DFT (PBE) predicts that the (11-20) surface of Cd2HgSeTe2 (P3m1) (6.7 Å film) has an E_vac − E_CBM of 3.99 eV. DFT (PBE) gives the orthorhombic OsB₂(100) surface (t_film = 5.7 Å) a WF of 5.15 eV.